DFT results

Ge–As–Se–S glass (17 at.% Ge, 22 at.% As, 24 at.% Se and 37 at.% S) by r2SCAN with HSE06's shift (remark: a learned potential made the glass; this method failed a lab check: Tauc gap, between like materials) => calculated optical gap E_opt from Tauc extrapolation 1.95 eV
AlSiKCaOx glass (Al:Si:K:Ca = 39:30:21:10) by r²SCAN (remark: a learned potential made the glass) => zero-frequency dielectric constant 7.07
SiAlBaYOx glass (Si:Al:Ba:Y = 62:21:11:6) by r2SCAN with HSE06's shift (remark: a learned potential made the glass) => calculated optical gap E_opt from Tauc extrapolation 6.72 eV, refractive index at 633 nm 1.565
amorphous Hf45Nb31Zr24 oxide by r2SCAN with HSE06's shift (remark: a learned potential made the glass) => calculated optical gap E_opt from Tauc extrapolation 4.30 eV, refractive index at 633 nm 2.202
tantalum titanium oxide glass (Ti/(Ta+Ti) = 0.06) by r2SCAN+rVV10 (remark: a learned potential made the glass) => mass density ρm 7.280 g/cc, Young's modulus 88.0 GPa, mean cation coordination number 5.64, average bond length d_avg 1.956 Å, formation energy -3.03 eV/atom
SiNaAlOx glass (Si:Na:Al = 52:31:17) by r²SCAN (remark: a learned potential made the glass) => zero-frequency dielectric constant 5.82
aluminum tantalum oxide glass (Ta/(Al+Ta) = 0.24) by r²SCAN (remark: a learned potential made the glass) => zero-frequency dielectric constant 10.8
amorphous Zr56Pt34Ti10 by r²SCAN (remark: a learned potential made the glass) => mass density ρm 10.18 g/cc, average CN 12.3, average bond length d_avg 3.050 Å, formation energy -0.709 eV/atom
SiCaBOx glass (Si:Ca:B = 62:29:9) by r2SCAN with HSE06's shift (remark: a learned potential made the glass) => calculated optical gap E_opt from Tauc extrapolation 6.66 eV, refractive index at 633 nm 1.562
amorphous Ti69Hf25Al6 oxide by r2SCAN with HSE06's shift (remark: a learned potential made the glass) => calculated optical gap E_opt from Tauc extrapolation 4.07 eV, refractive index at 633 nm 2.291
Ga–Ge–Te–Se glass (5 at.% Ga, 40 at.% Ge, 34.1 at.% Te and 20.9 at.% Se) by r2SCAN+D3 (remark: a learned potential made the glass) => formation energy -0.0682 eV/atom
amorphous Ge37Se50Te13 by r2SCAN with HSE06's shift (remark: a learned potential made the glass; this method failed a lab check: Tauc gap, between like materials) => calculated optical gap E_opt from Tauc extrapolation 1.06 eV
amorphous Fe59Al18B18Si5 by r²SCAN (remark: a learned potential made the glass) => mass density ρm 6.178 g/cc, average CN 11.9, average bond length d_avg 2.492 Å, formation energy -0.0674 eV/atom
Sn–Se–S glass (8 at.% Sn, 71 at.% Se and 21 at.% S) by r2SCAN+rVV10 (remark: a learned potential made the glass) => mass density ρm 3.959 g/cc, Young's modulus 12.0 GPa, average CN 2.17, average bond length d_avg 2.369 Å, formation energy 0.0180 eV/atom
Sn-In-Ga-O glass (cation ratio Sn:In:Ga = 67:25:8) by r²SCAN (remark: a learned potential made the glass) => zero-frequency dielectric constant 16.1
Ge–S glass (32 at.% Ge and 68 at.% S) by r2SCAN+rVV10 (remark: a learned potential made the glass) => mass density ρm 2.584 g/cc, Young's modulus 13.1 GPa, average CN 2.64, average bond length d_avg 2.231 Å, formation energy -0.272 eV/atom